Task: estimate the r2SCAN+SOC + Boltzmann transport with a constant mean free path result for hexagonal rhenium diboride (P6₃/mmc, #194) (DFT-r2SCAN optimised crystal structure) (remark: not checked against measurements).
Answer: transverse orbital magnetoresistance Δρ/ρ at Bλ = 100 T nm (averaged over three axes) 0.14 %, transverse orbital magnetoresistance Δρ/ρ at Bλ = 1000 T nm (averaged over three axes) 7.0 %, ordinary (orbital) longitudinal magnetoresistance averaged over three axes at a field–mean-free-path product of 100 T nm 0.062 % and ordinary (orbital) longitudinal magnetoresistance averaged over three axes at a field–mean-free-path product of 1000 T nm 3.4 %

Task: estimate the HSE06 + Boltzmann transport with a constant mean free path result for BaSb2 (P21/m) (r2SCAN structure, axes b < a < c) (remark: the same calculation in r2SCAN missed its lab check; without dispersion, so weakly bound layers or chains may lie too far apart; its Fermi surface is small, so slight doping could change this greatly; this method found a gap on its coarse mesh, which may be false).
Answer: direction-averaged ordinary low-field Hall coefficient R_H at 295 K (negative for electrons) -1040 ×10⁻¹⁰ m³/C

Q: What does transition-state theory on optB88-vdW//r2SCAN+rVV10 give for tetrakis(dimethylamido)hafnium adsorbed on a full inhibitor layer of 1,2,4-triazole (bound by triazole + OH* → C2H2N3* + H2O; 3.4 per nm²), less one molecule per cell, on amorphous SiO2 with 4.1 OH per nm² (1.45 nm² cell) (remark: not checked against measurements; one patch of a glass that a learned potential made; the slab has a lower form; with estimated vibrations)?
A: The Arrhenius E_a for molecular desorption at 250 °C is 1.22 eV, the log10 k_des (k_des in s⁻¹) for desorption of the intact molecule at 150 °C is 7.8, the log10 k_des (k_des in s⁻¹) for desorption of the intact molecule at 250 °C is 10.6 and the log10 k_des (k_des in s⁻¹) for desorption of the intact molecule at 350 °C is 12.4.

Task: estimate the RPBE//rev-vdW-DF2 result for cyclo[C(CH2CH3)CH2CH2CH2CH2] adsorbed on Ni-terminated δ-Ni2Si(100) (axes b < a < c) (remark: the same calculation in rev-vdW-DF2 missed its lab check).
Answer: ΔE_form (ref. CH₄(g) and H₂(g)) 6.84 eV

Task: estimate the DFT (r2SCAN) result for O-deficient t-Hf₀.₅Zr₀.₅O₂ (P42/nmc) with 4.69% of O sites vacant and uncompensated (0 GPa, Hf₁₆Zr₁₆O₆₁ quasirandom supercell, single configuration) (remark: not checked against measurements).
Answer: ⟨ε_∞⟩ 5.58

Q: What does DFT (r2SCAN) give for a Zn atom (bonded to 4 O; 2.33 Å from the defect) at an O vacancy holding one H (charge +1; as H on metal; the missing O was bonded to 1 Ga and 2 Zn; nearest metals Ga at 1.5 Å, Zn at 2.0 Å, Zn at 2.6 Å, Ga at 2.9 Å and Ga at 2.9 Å) in a-InGaZnO₄ (cooling rate 3 K/ps) (remark: such values missed their lab check; a learned potential made the glass; includes a lasting rearrangement of the glass)?
A: The ⁶⁷Zn quadrupole coupling constant (C_Q) is 20.1 MHz and the quadrupolar asymmetry is 0.84.

Task: estimate the RPBE on r2SCAN geometries result for Ag incorporated on the Al sublattice (Ag_Al) in copper dialuminide (CuAl₂) (I4/mcm, #140) (rich conditions defined by equilibrium with the elemental solids or by vacancy formation energies falling to zero, other intermetallic or compound phases disregarded) (remark: not checked against measurements).
Answer: dissolution energy of Ag from bulk Ag (Cu-rich) 0.37 eV and dissolution energy of Ag from bulk Ag (Al-rich) 0.60 eV

Task: estimate the HSE06 on r2SCAN+rVV10 geometries result for monoclinic (P21/c) Hf0.5Zr0.5O2 with Al on 6.25% of the cation sites and compensating vacancies on 1.56% of the O sites (clamped to the polar phase's (111) plane at -1% biaxial strain, in its own lowest orientation, one quasi-random Hf15Zr15Al2O63 cell) (remark: not checked against measurements; the monoclinic phase is strongly distorted).
Answer: total energy difference with respect to the Pca2_1 ferroelectric film -22.1 meV per formula unit

Q: What does DFT (r2SCAN) give for interstitial F in rutile SnO2 (P42/mnm) (in the lowest form on its migration path) (remark: a rival form or path lies close; not checked against measurements)?
A: The algebraically smallest eigenvalue of P_ij, the elastic dipole tensor, in the +1 charge state with E_F at the valence-band edge (positive if the crystal expands) is 5.8 eV, the median eigenvalue of P_ij for q = +1 and E_F = E_v (positive = lattice expansion) is 5.9 eV and the elastic dipole tensor, max. principal value (q = +1, E_F at VBM, > 0 for expansion) is 15.7 eV.

Task: estimate the DFT (r2SCAN) result for interstitial N next to interstitial O in diamond cubic Si (Fd-3m) (charge +1, Cs symmetry, local vibrational mode: the 6th highest of 6).
Answer: harmonic ¹⁴N → ¹⁵N isotope shift for the defect N atom -0.4 1/cm and ν_harm(¹⁸O) − ν_harm(¹⁶O) for isotopic substitution of the defect O -7.6 1/cm

Task: estimate the DFT-PBEsol result for hafnium dioxide (HfO₂) (P2₁/c, #14) (baddeleyite lattice, a < b < c, β = 100°, stretched along [100], other σ_ij = 0).
Answer: tensile Cauchy stress σ at a strain of 1% 2.30 GPa, tensile Cauchy stress σ at a strain of 2.5% 5.91 GPa, tensile Cauchy stress σ at a strain of 5% 12.2 GPa, tensile Cauchy stress σ at a strain of 7.5% 18.2 GPa, tensile Cauchy stress σ at a strain of 8.8% 21.1 GPa and tensile Cauchy stress σ at a strain of 10% 23.9 GPa

Q: What does DFT-PBEsol give for PbTiO₃ with the perovskite structure (P4mm film in (001) orientation, strained -3% along both in-plane directions, a ≤ b in the pseudocubic basis) (remark: not checked against measurements; functionals give different forms of the perovskite cell)?
A: The a-axis length is 3.871 Å, the unit-cell edge length b is 3.871 Å, the unit cell parameter c is 4.227 Å, the volume per formula unit is 63.35 Å^3 and the mean interoctahedral B–X–B bond angle is 165.9 deg.